crystal & system & theory & remark & result \\
\hline
Si–O bond scission by the OH⁻ ion in water for the SiH(OH)2–OSiH3 cluster model of hydrogen silsesquioxane (HSQ) & with 3 extra explicit water molecules and 1 M etchant, via an associative route & r²SCAN-D4/SMD//B3LYP-D4 & this method missed its lab check; the change with temperature is unreliable & log10(k_Eyring/s⁻¹) per bond at 80 °C with 1 mol/L etchant 5.1 \\
Si-O bond breaking (silylated oxide or low-k film cluster: Si(CH3)3-OSi(OH)3, etching species: NH2O⁻, solvent: water) & with 3 extra explicit water molecules and 1 M etchant, via an associative route & r²SCAN-D4/SMD//B3LYP-D4 & this method missed its lab check; the change with temperature is unreliable & log10(k_Eyring/s⁻¹) per bond at 80 °C with 1 mol/L etchant -1.4 \\
H3O⁺-assisted Si–O bond scission by aqueous HF in the SiF3–OB(OH)2 cluster model of borosilicate glass & associative route in 1 M pre-associated etchant with 3 extra explicit solvent waters & ωB97M-V/C-PCM//B3LYP-D4 & this method missed its lab check; the change with temperature is unreliable & base-10 logarithm of the per-bond Eyring rate in s⁻¹ at 80 °C and a pre-associated etchant concentration of 1 mol L⁻¹ 1.1 \\
the aqueous cleavage of the Ge-Si bond of GeH(SiH3)2-SiH3 (a cluster model of SiGe) by HF2⁻ & 3 further explicit waters, etchant at 1 mol/L, direct path with no adduct & ωB97M-V/C-PCM//B3LYP-D4 & this method missed its lab check; the change with temperature is unreliable; ωB97M-V's barriers for Ge and SiGe are far above those from measured etch rates & log10(k_Eyring/s⁻¹) per bond at 80 °C with 1 mol/L etchant -14.2 \\
reaction of Si(OH)3-NH2 (SiN cluster model) with liquid water to break the Si-N bond & no further explicit waters, etchant at 1 mol/L, associative path & PBE0-D3(BJ)/SMD//B3LYP-D4 & this method missed its lab check; the change with temperature is unreliable; ωB97M-V's Si-N barriers are far below those from measured etch rates & base-10 logarithm of the per-bond Eyring rate (s⁻¹) in neat water at 80 °C -0.5; base-10 logarithm of the per-bond Eyring rate (s⁻¹) in neat water at 160 °C 1.1 \\
breaking of the Si-O bond in a cluster model of SiO2, Si(OH)3-OSiH3, on reaction with OH⁻ in the aqueous phase & no further explicit waters, etchant at 1 mol/L, associative path & PBE0-D3(BJ)/SMD//B3LYP-D4 & this method missed its lab check; the change with temperature is unreliable; with so few waters the separated reactants lie too high, so the etchant seems too reactive & log10(k_Eyring/s⁻¹) per bond at 80 °C with 1 mol/L etchant 4.0 \\
the aqueous oxidation of the Si-Si bond of SiH(OSiH3)(SiH3)-SiH3 (a cluster model of silicon's native oxide) by HO2⁻ & 3 further explicit waters, etchant at 1 mol/L, multistep oxidation & r²SCAN-D4/SMD//B3LYP-D4 & this method missed its lab check; the change with temperature is unreliable & log10(k_Eyring/s⁻¹) per bond at 80 °C with 1 mol/L etchant 7.4 \\
hydrolytic Hf–N bond scission by H2O in aqueous solution (oxidised hafnium nitride surface modelled as a Hf(OH)3-NH2 cluster) & microsolvated by 3 additional waters, hydrolysis in pure water & ωB97M-V/C-PCM//B3LYP-D4 & this method missed its lab check; the change with temperature is unreliable; the metal has fewer neighbors than in many solids, so may react far more easily than its film; the metal may hold too few waters; ωB97M-V's barriers on metals are below measured ones & base-10 logarithm of the per-bond Eyring rate (s⁻¹) in neat water at 80 °C 3.6; base-10 logarithm of the per-bond Eyring rate (s⁻¹) in neat water at 160 °C 5.2 \\
aqueous cleavage of the Si-C bond of Si(OH)3-C2H5 (a cluster model of a low-k film, as made or after a plasma) by HF & with 3 extra explicit water molecules and 1 M etchant, via an associative route & ωB97M-V/C-PCM//B3LYP-D4 & this method missed its lab check; the change with temperature is unreliable & log10(k_Eyring/s⁻¹) per bond at 80 °C with 1 mol/L etchant -12.7 \\
the aqueous cleavage of the B-O bond of B(OH)F-OSi(OH)3 (a cluster model of borosilicate glass) by F⁻ & 3 further explicit waters, etchant at 1 mol/L, associative path & PBE0-D3(BJ)/SMD//B3LYP-D4 & this method missed its lab check; the change with temperature is unreliable; rough, as its top isn't a saddle & log10(k_Eyring/s⁻¹) per bond at 80 °C with 1 mol/L etchant -0.7 \\
aqueous cleavage of the Si-O bond of Si(OSi(OH)3)2(OH)-OSi(OH)3 (a cluster model of SiO2) by HF2⁻ & with 3 extra explicit water molecules and 1 M etchant, via an associative route & LC-ωPBE-D3(BJ)/SMD//B3LYP-D4 & this method missed its lab check; the change with temperature is unreliable & log10(k_Eyring/s⁻¹) per bond at 80 °C with 1 mol/L etchant 3.8 \\
Si–O bond cleavage in Si(OSiH3)2(OH)-OSiH3 (a cluster model of SiO2) by aqueous F⁻ in the presence of NH4⁺ & associative route in 1 M pre-associated etchant with 3 extra explicit solvent waters & r²SCAN-D4/SMD//B3LYP-D4 & this method missed its lab check; the change with temperature is unreliable & base-10 logarithm of the per-bond Eyring rate in s⁻¹ at 80 °C and a pre-associated etchant concentration of 1 mol L⁻¹ 1.7 \\
aqueous cleavage of the Si-O bond of Si(OSi(OH)3)2F-OSi(OH)3 (a cluster model of SiO2) by HF & with 3 extra explicit water molecules and 1 M etchant, via an associative route & r²SCAN-D4/SMD//B3LYP-D4 & this method missed its lab check; the change with temperature is unreliable & log10(k_Eyring/s⁻¹) per bond at 80 °C with 1 mol/L etchant 4.3 \\
attack of HF(aq) that breaks the Si–N bond of Si(NH2)2(OH)-N(SiH3)2 (a cluster representing silicon nitride) & with 3 extra explicit water molecules and 1 M etchant, via an associative route & PBE0-D3(BJ)/SMD//B3LYP-D4 & this method missed its lab check; the change with temperature is unreliable; probably overstates the barrier, as another protonated group would leave first; another path, with a much lower barrier, may be taken instead; ωB97M-V's Si-N barriers are far below those from measured etch rates & log10(k_Eyring/s⁻¹) per bond at 80 °C with 1 mol/L etchant 2.5 \\
Ge-Si scission by HF with HCl (aqueous, SiGe modeled as the cluster GeH2(SiH3)-SiH3) & 3 additional explicit water molecules, 1 M preassociated etchant, direct pathway without adduct formation & ωB97M-V/C-PCM//B3LYP-D4 & this method missed its lab check; the change with temperature is unreliable; ωB97M-V's barriers for Ge and SiGe are far above those from measured etch rates & base-10 logarithm of the per-bond Eyring rate in s⁻¹ at 80 °C and a pre-associated etchant concentration of 1 mol L⁻¹ -13.7 \\
reaction of Si(NH2)3-NHSiH3 (SiN cluster model) with liquid water to break the Si-N bond & 3 additional explicit water molecules, pure water, associative mechanism & ωB97M-V/C-PCM//B3LYP-D4 & this method missed its lab check; the change with temperature is unreliable; ωB97M-V's Si-N barriers are far below those from measured etch rates & base-10 logarithm of the per-bond Eyring rate (s⁻¹) in neat water at 80 °C -0.4; base-10 logarithm of the per-bond Eyring rate (s⁻¹) in neat water at 160 °C 0.6 \\